Computed values

At the rVV10 level, orthorhombic AuNCO [Cmcm, #63] shows an electron band mass of 0.90 m_0.

At the r2SCAN+D3(BJ) level, orthorhombic GaAlSe3 [Cmc2_1, #36] (+1% uniaxial strain along [001]) shows an electron band mass of 0.20 m_0.

At the DFT-PBEsol level, ThSeF2 [Pmmn] (remark: doubtful) shows an electron band mass of 2.17 m_0.

At the BEEF-vdW level, C3H9Br2IO [C2/c] (remark: doubtful: the k-points may have missed a band edge, or a crossing of bands) shows an electron band mass of 1.82 m_0.

According to rSCAN, PbMnCdF6 [P312] (on the lattice of PbMnZnF6) has an electron band mass of 0.62 m_0.

At the DFT-PBEsol level, monoclinic Pb2HgS2Cl2 [C2/m, #12] shows an electron band mass of 0.51 m_0.

At the r2SCAN+D3(BJ) level, orthorhombic C10H6N4O4 [Fmmm, #69] (remark: doubtful) shows an electron band mass of 1.49 m_0.

At the DFT-PBEsol level, triclinic ordered GaSbTe2.5Se0.5 [P1, #1] shows an electron band mass of 0.39 m_0.

According to vdW-DF-C09, monoclinic MoMnBr5 [C2/c, #15] (remark: doubtful) has an electron band mass of 1.62 m_0.

At the DFT (r2SCAN) level, cubic LiNbRuSi [F-43m, #216] shows an electron band mass of 0.31 m_0.

At the rev-vdW-DF2 level, C6H3I3 [P212121] (at 4.5 GPa) shows an electron band mass of 1.17 m_0.

According to vdW-DF, KH2PO3S [Cm] (+3% biaxial strain in the (001) plane) has an electron band mass of 0.46 m_0.

According to DFT-PBEsol, monoclinic Sc5GaN6 [C2/m, #12] (remark: doubtful) has an electron band mass of 0.27 m_0.

According to rev-vdW-DF2, orthorhombic ordered PbS0.75Se0.25 [Amm2, #38] (remark: doubtful) has an electron band mass of 0.15 m_0.

At the r2SCAN+D4 level, CH7N7O4 [Pc] (-2% biaxial strain in the (001) plane) (remark: doubtful) shows an electron band mass of 6.05 m_0.

At the DFT-PBEsol level, rock-salt RbF [Fm-3m] (+2% uniaxial strain along [001]) shows an electron band mass of 0.47 m_0.